First-principles data

With hybrid DFT (HSE06), we obtain for the (10-10) surface of Fe3Sn (space group P63/mmc) (13.9 Å film) (remark: doubtful: it includes the strain energy of another functional's geometry) a surface energy per unit area of 1.07 J m⁻².

Calculations on substitutional Ga on the Al site (next to 8 Al, 2 Sc and 2 Ti) in ScTiAl6 (space group No. 123) (1 in 24) with DFT-PBEsol yield an energy of substitution of -0.08 eV.

With hybrid DFT (HSE06), we obtain for Co substituting for Si (site 5 of 5) in Sn6Si5C (space group Cm) (1 in 15) an average DOS within approximately ±0.4 eV of the Fermi level of 0.074 states/eV per atom.

With TM, we obtain for the (100) surface of In2Al3P2As3 (space group C2) (9.1 Å film) an ionization potential of 4.63 eV.

With hybrid DFT (HSE06), we obtain for marcasite-type ruthenium diphosphide (space group No. 58) a calculated band gap Eg of 1.06 eV. Experimentally, it has an optical gap of 0.8 eV (300 K, direct).

Calculations on substitutional Pd on the Cu site in Sc4IrCu2Al (space group No. 166) (1 in 8) with r²SCAN+SOC yield an average DOS within approximately ±0.4 eV of the Fermi level of 0.560 states/eV per atom.

Calculations on the (1 0 0) surface of ZrMoO4 (space group No. 65) (13.4 Å film) with DFT (r2SCAN) yield an average DOS within approximately ±0.2 eV of the Fermi level of 0.284 states/eV per atom, a spin polarization near EF of 100 % and a maximum site-projected spin moment of 1.322 μ_B.

Calculations on In substituting for Zn in MgHg2ZnS4 (space group R3m) (1 in 4) with DFT-PBEsol (remark: doubtful) yield an energy of substitution of 0.86 eV.

Calculations on the (11-20) surface of Sc2Au4ZnGa (space group R-3m) (6.9 Å film) with HISS (remark: doubtful) yield an average DOS within approximately ±0.2 eV of the Fermi level of 0.355 states/eV per atom.

With r²SCAN+SOC, we obtain for the (11-20) surface of BaRh2Zn (space group No. 160) (8.7 Å film) an average DOS within approximately ±0.2 eV of the Fermi level of 0.963 states/eV per atom.

With DFT (LDA), we obtain for the (10-11) surface of NiCu (space group No. 166) (8.5 Å film) a work function of 4.90 eV.

Calculations on substitutional Ti on the Nb site (next to 9 Nb and 5 Ta) in Ta2Nb5 (space group No. 12) (1 in 20) with hybrid DFT (HSE06) yield an average DOS within approximately ±0.4 eV of the Fermi level of 1.079 states/eV per atom.

Calculations on the (0001) surface of InSn3 (space group No. 194) (10.9 Å film) with WC yield a work function of 4.03 eV.

Calculations on CaScPt2Ga2 (space group P-3m1) with r²SCAN+SOC yield an average DOS within approximately ±0.2 eV of the Fermi level of 0.496 states/eV per atom.

With DFT (r2SCAN), we obtain for a neutral S-on-Se antisite (site 2 of 2) in La4IrSe2S (space group P2/m) (32-atom cell) an average DOS within approximately ±0.4 eV of the Fermi level of 0.651 states/eV per atom.

Calculations on substitutional Mn on the Cr site in RbCdCrCl6 (space group No. 149) (1 in 6) with hybrid DFT (HSE06) yield a lattice constant a of 6.586 Å, a c of 7.308 Å, a doped-site bond distance d_avg, averaged over the 6 nearest neighbours of 2.410 Å and a per-atom volume change ΔV/V0 of 0.339 %.